DFT results

harmonic transition-state theory on optB88-vdW//rev-vdW-DF2 predicts that the reaction Co(acac)3* → Co(CH3C(O)CHC(CH2)O)(acac)2* + H* on Si-terminated CoSi2(111) precovered with 2.0 acac per nm² (1.49 nm² cell, acac: acetylacetonate) (remark: the same calculation in rev-vdW-DF2 missed its lab check on clean surfaces' barriers; may be too fast, as any rise to the separated fragments isn't counted) has a log10 of the forward rate constant in s⁻¹ at 200 °C of -0.7, a log10 of the forward rate constant in s⁻¹ at 300 °C of 1.5, a log10 of the forward rate constant in s⁻¹ at 400 °C of 3.0 and a log10 of the probability of reaction per impinging gas molecule at 300 °C, provided the layer does not block it of -6.7. DFT (r2SCAN) predicts that dissolved Ni in RhAl (space group Pm-3m) (rich limits set by the pure elements or spontaneous vacancies, ignoring other compounds) (remark: this method missed its lab check) has an equilibrium activation energy Q for diffusion via Al vacancies in the Rh-rich limit, measured from its lowest-energy site of 2.75 eV and an equilibrium activation energy Q for diffusion via Al vacancies in the Al-rich limit, measured from its lowest-energy site of 6.68 eV. a collision-limit estimate on PBE0-D3(BJ) predicts that the gas-phase reaction LaCp2(OiPr) → LaCp2 + OiPr (remark: not checked against measurements) has a log10 of an upper bound on the high-pressure rate constant in s⁻¹ at 200 °C of -31.2, a log10 of an upper bound on the high-pressure rate constant in s⁻¹ at 300 °C of -22.4 and a log10 of an upper bound on the high-pressure rate constant in s⁻¹ at 400 °C of -16.2. harmonic transition-state theory on optB88-vdW//rev-vdW-DF2 predicts that the reaction Al(N(CH3)2)3* → Al(N(CH3)2)2* + N(CH3)2* on Al/Sc-terminated Al3Sc(111) precovered with 6.9 Cl per nm² (2.03 nm² cell) (remark: the same calculation in rev-vdW-DF2 missed its lab check on clean surfaces' barriers; may be too fast, as any rise to the separated fragments isn't counted) has a log10 of the probability of reaction per impinging gas molecule at 300 °C, provided the layer does not block it of -0.6. r²SCAN+rVV10 predicts that a Si atom (in H8NSi3; bonded to 3 H and N; Si-N 1.84 Å) of reacted trisilylamine (split into H8NSi3 (on Ga and O) and H (on Ga)) on adsorbate-free β-Ga2O3(010) (coverage 0.73 per nm²) (remark: the surface is metastable, as it has a lower form; other products may be lower) has a Si-H bond length (min) of 1.47 Å, a largest bonded Si–H distance of 1.49 Å and a vertical distance above the highest heavy atom of the adsorbate-free surface of 2.7 Å. LC-ωPBE-D3(BJ)/SMD//B3LYP-D4 with no outer waters predicts that the aqueous conversion of [Cu(C6H12NO4)(H2O)2]⁺ (distorted octahedral, doublet, ligand bound by 2 alcohol OH, 1 amine N and 1 carboxyl O, protonated at coordinated alcohol O ×2) to [Cu(C6H12NO4)(H2O)3]⁺ (octahedral, doublet, ligand bound by 1 alcohol OH, 1 amine N and 1 carboxyl O, protonated at alcohol O and coordinated alcohol O) (balanced by liquid water; ligand, in any protonation state: bicinate) (remark: not checked against measurements) has a standard Gibbs free energy change at 25 °C of 23.5 kJ/mol. HSE06-D3(BJ)//r²SCAN+rVV10 gives the reaction Te (adatom) + As (top layer) → Te (top layer) + As (adatom) (an adatom's exchange into the top layer) on clean (110)-oriented GaAs surface (1.35 nm² cell) (remark: not checked against measurements) an E_act of 0.77 eV and a reverse barrier of 0.53 eV. r²SCAN with HSE06 band edges gives iridium on the carbon site (Ir_C) in Si2CN4 (space group Aea2) (remark: spin-orbit coupling matters here, and is left out; less sure for a partly filled d or f shell; the host's gap may be too narrow) a (+/0) defect level above the top of the valence band of 1.69 eV, a donor ionization energy (+/0) of 4.08 eV, an acceptor ionization energy (0/-) of 2.56 eV, a (0/-) defect level below the bottom of the conduction band of 3.21 eV, a (-/2-) defect level above the top of the valence band of 4.10 eV and a (-/2-) defect level below the bottom of the conduction band of 1.67 eV. r²SCAN+rVV10 predicts that Ge(111), H-capped at every top Ge atom, with Br in place of 7.2 H per nm² (1.25 nm² cell) (remark: this method missed its lab check on level shifts) has a valence band maximum of the slab's upper half relative to vacuum of -5.69 eV and a vacuum-referenced CBM projected on the upper half of the slab of -5.02 eV. r²SCAN on r²SCAN+rVV10 geometries gives an F atom (bonded to Si; one of 2 alike) of intact adsorbed SiF4 on bare anatase TiO2(101) (coverage 0.86 per nm²) (remark: at best metastable, as a reacted form is lower) a F Bader charge (ground state) of -0.82 e, a final-state partial charge on F from Bader analysis, including the charge of the core hole of 0.01 e, a core-hole-induced increase in the adsorbate's Bader electron count (overestimates CT) of 0.15 and a range of initial-state F 1s core-level shifts among like atoms (max − min) of 0.06 eV. harmonic transition-state theory on r²SCAN+rVV10//rev-vdW-DF2 predicts that the reaction Al(hfac)(CH3)* → Al(CH3)* + hfac* on Al/Cu-terminated θ-CuAl2(101) (hfac: hexafluoroacetylacetonate) (remark: the same calculation in rev-vdW-DF2 missed its lab check on barriers; the saddle has no imaginary mode on a rigid slab) has a log10 of the forward rate constant in s⁻¹ at 200 °C of -1.6, a log10 of the forward rate constant in s⁻¹ at 300 °C of 1.1 and a log10 of the forward rate constant in s⁻¹ at 400 °C of 2.9. HISS gives an O vacancy with added H near the interface of amorphous HfO2 on amorphous SiO2 (model 2) (0.3 Å into the amorphous HfO2 from interface 1) (remark: one site in one model; a lower structure may be missing; the passivant doesn't stay bonded at the defect; an unsure charge correction; not checked against measurements) a passivation reaction energy referenced to H2 molecules, with the Fermi level at mid-gap of amorphous HfO2 (negative = exothermic) of -0.22 eV.